Calculated properties

- amorphous SiO₂ with a surface OH density of 4.1 nm⁻², band of the antisymmetric deformation of CH3 bonded to Si (4 modes per cell) at the reacting site before the step O-H* + O-SiMe2(NMe2)* → (O)2SiMe2* + HNMe2 (earlier: SiMe2(NMe2)2 binds at O-H and loses NMe2 as HNMe2), lateral cell size 1.5 nm²: r2SCAN+rVV10 (remark: such values missed their lab check in r2SCAN+rVV10; one small patch, and a learned potential made the glass) harmonic wavenumber of the band's lowest mode 1433 cm-1, harmonic wavenumber of the band's highest mode 1451 cm-1
- otherwise H-saturated Si(110) surface, band of the bend of SiH bonded to Ge and two Si (2 modes per cell) at the reacting site before the step Cl* + H* → HCl(g) (at two bonded surface atoms (Si-Cl and Ge-H)), lateral cell size 1.3 nm²: r2SCAN+rVV10 harmonic wavenumber of the band's lowest mode 627 cm-1, harmonic wavenumber of the band's highest mode 631 cm-1